Computed values

When BiGaO3 [Pcca] is calculated with derived from AMSET without the carriers' screening of phonons (r2SCAN's bands fitted to HSE06's, with spin-orbit coupling), and from the phonons' Boltzmann equation (r2SCAN), the maximum p-type thermoelectric figure of merit at 600 K (κ_L scaled from 300 K) is 0.105.
When Ag2 Ga2 S1 Te3 [C2] is calculated with derived from AMSET without the carriers' screening of phonons (r2SCAN's bands fitted to HSE06's, with spin-orbit coupling), and from the phonons' Boltzmann equation (r2SCAN+rVV10), the maximum p-type thermoelectric figure of merit at 600 K (κ_L scaled from 300 K) is 0.894.
We ran derived from AMSET without the carriers' screening of phonons (r2SCAN's bands fitted to HSE06's, with spin-orbit coupling), and from the phonons' Boltzmann equation (r2SCAN+rVV10) on Mg2 S3 Zn1 [Cc] and found that its maximum p-type thermoelectric figure of merit at 600 K (κ_L scaled from 300 K) is 0.097.
When Al1 Cu1 S1 Se1 [Cc] (temperature: 300) is calculated with derived from AMSET without the carriers' screening of phonons (r2SCAN's bands fitted to HSE06's, with spin-orbit coupling), and from the phonons' Boltzmann equation (r2SCAN), the maximum p-type thermoelectric figure of merit at 600 K (κ_L scaled from 300 K) is 0.195.
When stannite Cu2BeSnS4 is calculated with derived from AMSET without the carriers' screening of phonons (r2SCAN's bands fitted to HSE06's, with spin-orbit coupling), and from the phonons' Boltzmann equation (r2SCAN), the maximum p-type thermoelectric figure of merit at 600 K (κ_L scaled from 300 K) is 0.298.
We ran derived from AMSET without the carriers' screening of phonons (r2SCAN's bands fitted to HSE06's, with spin-orbit coupling), and from the phonons' Boltzmann equation (r2SCAN+rVV10) on Cd1 Ga1 S1 Sb1 [R3m] and found that its maximum p-type thermoelectric figure of merit at 600 K (κ_L scaled from 300 K) is 0.099.
When Hg2 Se3 Te1 Zn2 [C2] is calculated with derived from AMSET without the carriers' screening of phonons (r2SCAN's bands fitted to HSE06's, with spin-orbit coupling), and from the phonons' Boltzmann equation (r2SCAN+rVV10), the maximum p-type thermoelectric figure of merit at 600 K (κ_L scaled from 300 K) is 0.778.
When Ga2 Ge1 Te1 [I-42d] is calculated with derived from AMSET without the carriers' screening of phonons (r2SCAN's bands fitted to HSE06's, with spin-orbit coupling), and from the phonons' Boltzmann equation (r2SCAN+rVV10), the maximum p-type thermoelectric figure of merit at 600 K (κ_L scaled from 300 K) is 0.301.
We ran derived from AMSET without the carriers' screening of phonons (r2SCAN's bands fitted to HSE06's, with spin-orbit coupling), and from the phonons' Boltzmann equation (r2SCAN+rVV10) on Ba1 Cl4 Zn1 [Pnna] and found that its maximum p-type thermoelectric figure of merit at 600 K (κ_L scaled from 300 K) is 0.051.
We ran derived from AMSET without the carriers' screening of phonons (r2SCAN's bands fitted to HSE06's, with spin-orbit coupling), and from the phonons' Boltzmann equation (r2SCAN+rVV10) on As1 Ga1 S1 Zn1 [R3m] and found that its maximum p-type thermoelectric figure of merit at 600 K (κ_L scaled from 300 K) is 0.069.
We ran derived from AMSET without the carriers' screening of phonons (r2SCAN's bands fitted to HSE06's, with spin-orbit coupling), and from the phonons' Boltzmann equation (r2SCAN) on Bi1 In1 O3 [Pna2_1] and found that its maximum p-type thermoelectric figure of merit at 600 K (κ_L scaled from 300 K) is 0.103.
When N4 Sr4 Zr1 [P-1] is calculated with derived from AMSET without the carriers' screening of phonons (r2SCAN's bands fitted to HSE06's, with spin-orbit coupling), and from the phonons' Boltzmann equation (r2SCAN+rVV10), the maximum p-type thermoelectric figure of merit at 600 K (κ_L scaled from 300 K) is 0.070.